compound; symmetry; theory; atomic volume [Å3/atom]
Ca2LaSbO6; R-3; r2SCAN; 14